Within r²SCAN, orthorhombic MoSc2BiO8 in #65 is found to have a volume of 12 Å³/atom.